Calculated properties

1. single rhodium adatom on a bare GaN(101̄0) surface: transition-state theory on r²SCAN+rVV10 (remark: this method missed its lab check on barriers; the search for paths was incomplete) adatom hop rate per path along the second-easiest diffusion direction at 25 °C 7.1e-05 s⁻¹, adatom hop rate per path along the second-easiest diffusion direction at 100 °C 0.15 s⁻¹, adatom hop rate per path along the second-easiest diffusion direction at 250 °C 890 s⁻¹, adatom hop rate per path along the second-easiest diffusion direction at 400 °C 110000 s⁻¹